{"formula": "orthorhombic PbHg2STe2", "sg": "#44", "case": "at the lattice parameters of PbCd2STe2", "xc": "r²SCAN", "calculated minimum direct band gap [eV]": 0.903}
{"formula": "tetragonal Rb4HfO4", "sg": "#121", "xc": "GGA-PBEsol", "formation energy per atom [eV/atom]": -2.0}
{"formula": "trigonal ZrTiNi2Au2Al2", "sg": "#156", "xc": "r²SCAN", "N(E) within ~0.2 eV of EF [states/eV per atom]": 0.483}
{"formula": "Pt4NiCd", "sg": "P4/mmm", "xc": "GGA-PBEsol", "cell volume per atom [Å3/atom]": 15}
{"formula": "trigonal Ni5Cu4Ge2Sb", "sg": "#156", "xc": "GGA-PBEsol", "lattice parameter a [Å]": 4.022, "unit-cell edge length c [Å]": 10.44, "mass density [g/cm^3]": 9.245, "average nearest-neighbor distance ⟨dNN⟩ [Å]": 2.432}
{"formula": "trigonal Ta4V6GaSi", "sg": "#164", "xc": "PET-OMat-S (machine-learned potential)", "bulk modulus B [GPa]": 183}
{"formula": "tetragonal YFeC2", "sg": "#129", "xc": "r²SCAN", "remark": "doubtful", "c44 [GPa]": 66.84, "μ_orb of the most magnetic element [μ_B]": 0.047, "νH": 0.237, "longitudinal wave velocity of the polycrystalline aggregate [km/s]": 6.582, "vt (polycrystal) [km/s]": 3.864, "Debye temperature from elastic wave velocities [K]": 559.9}
{"formula": "rhombohedral In3Te2", "sg": "#166", "xc": "TASK", "N(E) within ~0.2 eV of EF [states/eV per atom]": 0.290}
{"formula": "orthorhombic C4H6N2S2Sn", "sg": "#59", "case": "at 2 gigapascals", "xc": "r2SCAN+D3(BJ)", "remark": "doubtful", "hole eff. mass (directional harmonic avg.) [m_e]": 2.819}
{"formula": "CaFe5", "sg": "P6/mmm", "xc": "GGA-PBEsol", "formation energy per atom [eV/atom]": 0.2}
{"formula": "trigonal CuAgNiSn2", "sg": "#156", "xc": "GGA-PBEsol", "cell volume per atom [Å3/atom]": 17}
{"formula": "cubic Cu2Ge", "sg": "#225", "xc": "r²SCAN", "mass density [g/cm^3]": 7.454, "average nearest-neighbor distance ⟨dNN⟩ [Å]": 2.436, "lattice parameter a [Å]": 5.625, "mean Cu-site bond distance (CN = 4) [Å]": 2.436}